DFT results

compound  system  method  remark  Al 2p3/2 XPS binding energy referred to the vacuum level of the surface before adsorption and calibrated to a single measured peak [eV]
clean (0001) face of Al₂O₃ in the alpha phase  surface Al atom (bonded to 3 O, and to Cl of the adsorbate; 0.4 Å above the adsorbate-free surface's top heavy atom; one of 3 alike) beside reacted NbCl5 (split into Cl4Nb (on Al and O) and Cl (on Al)), surface concentration Γ = 0.73 nm⁻²  HSE06 ΔSCF on r2SCAN+rVV10 geometries  its lab check passed, but had no case like this; its calibration, in a metal, may not carry over; other products may be lower  78.97